Simulation summary

compound & space group & theory & enthalpy of formation [eV per atom] \\
\hline
Pb3ZnSnTe5 & R3m & r2SCAN & -0.38 \\